## gaseous FeCl(CO)3, name: tricarbonylchloroiron
CCSD(T)//ωB97X-D3(BJ) results
remark: not checked against measurements; a large triples correction; a ground state's spin is unsure
adiabatic IP: 7.79 eV

## gaseous B(tBu)2, name: bis(tert-butyl)boron
ωB97M-V//ωB97X-D3(BJ) results
remark: not checked against measurements
adiabatic IP: 5.37 eV

## gaseous Cu(MeCp)2, name: bis(methylcyclopentadienyl)copper
PBE0-D3(BJ)//ωB97X-D3(BJ) results
remark: not checked against measurements; a ground state's spin is unsure
adiabatic IP: 6.44 eV

## gaseous Cr(CO)4(PH3), name: tetracarbonyl(phosphine)chromium
PBE0-D3(BJ)//ωB97X-D3(BJ) results
remark: not checked against measurements; the double hybrid and the other functionals disagree; a ground state's spin is unsure
adiabatic IP: 7.17 eV

## gaseous CrCp(CO)2, name: dicarbonyl(cyclopentadienyl)chromium
ωB97M-V//ωB97X-D3(BJ) results
remark: not checked against measurements
adiabatic IP: 6.28 eV

## gaseous AlH2(NiPr2), name: (diisopropylamido)dihydridoaluminium
CCSD(T)//ωB97X-D3(BJ) results
remark: not checked against measurements
adiabatic IP: 7.70 eV